Within r2SCAN, InGaAl2N4 (indium gallium aluminum nitride) (R-3m, #166) (P = 10 GPa) is found to have a volume of 9.3 Å³ per atom.